With DFT-PBEsol, we obtain for the band of the Si-H stretch of SiH bonded to three Si (one mode per cell) at the reacting site after the step Si2H6(g) → Si2H5* + H* (at neighbouring atoms of two dimers in one row (bare Si and bare Ge)) on Si(001)-2×1 surface without adsorbates (2.4 nm² cell) (remark: the product may have lower forms) a harm. freq. of 2077 cm⁻¹.
With PBEsol on r2SCAN geometries, we obtain for vacancy-mediated indium diffusion in Al3Sc (Pm-3m, No. 221) (on Al's site, paired with a vacancy of Al) (remark: the same calculation in r2SCAN missed its lab check) an extrinsic diffusion activation energy (fixed vacancy concentration) of 0.88 eV.
Calculations on the aqueous conversion of [Hf(NO3)(OH)3(H2O)3] (capped octahedral, singlet, ligand bound by 1 O) to [Hf(NO3)(OH)3(H2O)2] (octahedral, singlet, ligand bound by 1 O) (balanced by liquid water; ligand, in any protonation state: nitrate) with ωB97M-V/SMD//B3LYP-D4 with 12 explicit outer waters and a learned potential's vibrations (remark: not checked against measurements; unsure by about 10 kJ/mol) yield a ΔG⦵ at 25 °C of 14.0 kJ mol⁻¹.
With one-shot HSE06 on r2SCAN+rVV10 orbitals and geometries, we obtain for an isolated TiO2(100) slab of 9 cation layers cleaved from bulk anatase (I41/amd) (bare) (remark: not checked against measurements; these methods wrongly put other TiO2 phases below rutile) an energy with the rutile-structured bulk (P42/mnm) taken as zero of 86.9 meV per cation and a ΔE_bulk of the parent crystal vs. rutile (P42/mnm) of -90.5 meV per cation.
With LAK with a full core hole on r2SCAN geometries, we obtain for a hydroxyl's O at interstitial H (charge +1) in amorphous In-Ga-Zn oxide (In:Ga:Zn = 1:3:6) (remark: such values missed their lab check; a learned potential made the glass; some sites aren't minima in HSE06; some sites include a lasting rearrangement of the glass) a mean change in the oxygen K-edge X-ray absorption onset energy of the same atom on introducing the defect (3 sites coordinated to 1 Ga and 1 Zn) of 1.62 eV, a mean change in the oxygen K-edge X-ray absorption onset energy of the same atom on introducing the defect (3 sites coordinated to 1 In and 2 Zn) of 1.72 eV, a shift of the onset of the O K-edge absorption (relative to the same atom without the defect, mean over the 3 sites where it's bonded to 3 Zn) of 1.90 eV, a change in centroid energy of an atom's O K-edge absorption on introducing the defect, average of 15 sites of 0.92 eV, an O K-edge absorption centroid shift relative to the same atom without the defect, minimum over 15 sites of 0.57 eV and a first-moment (centroid) shift ΔE of the O K-edge absorption versus the same atom in the defect-free host, highest of 15 sites of 1.20 eV.
Calculations on gaseous CuH(acac)⁺ (rearranged, cation of: (acetylacetonato)hydridocopper) with ωB97M-V//ωB97X-D3(BJ) yield a ground-state multiplicity of 1.
Calculations on one N2 molecule in amorphous Al2SiO5 with rev-vdW-DF2 on r2SCAN+rVV10 geometries (remark: not checked against measurements; a learned potential made the glass; in some cells a lower path may be missing, or the top is approximate, as no saddle converged) yield a median percolation barrier for permeation through 5 glass cells, each measured from the free gas of 3.10 eV.
With DFT-r2SCAN, we obtain for N on O's site next to interstitial H in alpha-Al2O3 (R-3c) (charge +1, C1 symmetry, atom: the defect's H, with 1 N as neighbours) a maximum eigenvalue of the atom's 3×3 on-site Hessian block (all other atoms frozen) of 38.0 eV/Å², an intermediate principal value of the onsite force-constant tensor Φ_ii (all other atoms clamped) of 4.64 eV/Å², an on-site force constant along the softest direction (all other atoms fixed) of 1.32 eV/Å² and a harmonic ZPE(H) − ZPE(D) of 87 meV.
With HSE06-D3(BJ)//r2SCAN+rVV10, we obtain for a neutral B atom on Ga's site in clean GaN(0001)-2×2 with Ga adatoms (1.05 nm² cell) (remark: r2SCAN+rVV10 missed its lab check) a segregation energy from the fifth atomic layer to an adatom's place (negative if favourable) of 0.89 eV, a segregation energy from the fifth atomic layer to the top atomic layer (a site that bears an adatom) (negative if favourable) of -0.49 eV, a segregation energy from the fifth atomic layer to the top atomic layer (a threefold site) (negative if favourable) of -0.80 eV and a seg. energy (5th → 3rd atomic plane, negative if the 3rd is preferred) of -0.23 eV.
With r2SCAN+rVV10, we obtain for the reaction Si-O + NH3 → Si-NH2 + H-O of one molecule with one Si-O bond in a-MgSiO3 (at one 1.62 Å bond picked as typical, with the attacked Si bonded to 4 O, and the leaving O to 1 Si and 3 Mg at angles of 80°, 128° and 139° to the bond) (remark: barely checked against measurements; a learned potential made the glass; other bonds change too; probably about 0.2 eV too low, to judge by coupled cluster on molecules; the search is unsure in glasses with a metal; the highest of 3 saddles; counted from a lower form of the glass) a transition-state energy relative to the gas-phase molecule and pristine glass of 2.55 eV.
Calculations on the reaction Si-O + HF → Si-F + H-O of one molecule with one Si-O bond in low-density a-SiO2 (at one 1.61 Å bond picked for a low transition state, with the attacked Si bonded to 4 O, and the leaving O to 2 Si at an angle of 125° to the bond) with transition-state theory on r2SCAN+rVV10 (remark: not checked against measurements; the glass is a bond-switching model; the highest of 2 saddles; no tunnelling or back reaction) yield a log₁₀(k_0/s⁻¹) at 25 °C, with the zero-point term absorbed into the prefactor k_0 of 13.1, a log10 of the first-order rate constant in s⁻¹ at 400 °C for a molecule adjacent to the bond of 7.3, a common logarithm of the rate per bond in s⁻¹ at sorption equilibrium with 1 bar of gas at 400 °C of 2.8, a log₁₀(k_0/s⁻¹) at 400 °C, with the zero-point term absorbed into the prefactor k_0 of 12.2, a log10 of the first-order rate constant in s⁻¹ at 900 °C for a molecule adjacent to the bond of 9.1 and a common logarithm of the rate per bond in s⁻¹ at sorption equilibrium with 1 bar of gas at 900 °C of 4.0.
Calculations on gaseous CuCl(C2H4) (name: chloro(ethylene)copper) with r2SCAN-D4//ωB97X-D3(BJ) (remark: not checked against measurements) yield a first vertical ionization energy of 9.33 eV, a VEA of 0.16 eV, an adiabatic EA of 0.57 eV and a negative-ion vertical detachment energy of 1.39 eV.
Calculations on gaseous Sn(SiH3)4 (name: tetrakis(silyl)tin) with binary-encounter-Bethe (BEB) theory on Hartree-Fock orbitals with an ωB97M-V threshold (remark: not checked against measurements) yield a k_ion (Maxwellian electrons, k_BT = 2 eV) of 1e-15 m³/s, a k_ion (Maxwellian electrons, k_BT = 3 eV) of 7.3e-15 m³/s, a k_ion (Maxwellian electrons, k_BT = 5 eV) of 4.2e-14 m³/s and a k_ion (Maxwellian electrons, k_BT = 10 eV) of 1.9e-13 m³/s.
With r2SCAN+rVV10 with HSE06 band edges, we obtain for interstitial Cr in Ge4Se3S (P-1) (an ordered alloy) (remark: a lower state may be missing; less sure for a partly filled d or f shell) a (2+/+) double donor level above the valence band of 0.51 eV, a (2+/+) double donor level below the conduction band of 0.95 eV, a (+/0) donor level above the valence band of 1.08 eV and a (+/0) donor level below the conduction band of 0.38 eV.
Calculations on a Zn atom (bonded to 4 O at 1.90 to 1.98 Å) in non-crystalline In-Zn oxide of metal composition In:Zn = 1:2 (defect-free, quenched sample 2) with HSE06 on r2SCAN geometries (remark: such values missed their lab check; a learned potential made the glass) yield a ⁶⁷Zn quadrupole coupling C_Q (eQV_zz/h) of 18.2 MHz.
With harmonic transition-state theory on RPBE//rev-vdW-DF2, we obtain for the elementary step MoOCl* + * → MoCl* + O* on Mo5Si3(110) with Si termination (remark: the saddle has no imaginary mode on a rigid slab) a lg(k_fwd/s⁻¹) at 200 °C of 13.0, a lg(k_fwd/s⁻¹) at 300 °C of 13.1, a lg(k_fwd/s⁻¹) at 400 °C of 13.1 and a log10 of the site-normalized backward rate constant in s⁻¹ at unit coverages, 300 °C of 7.7.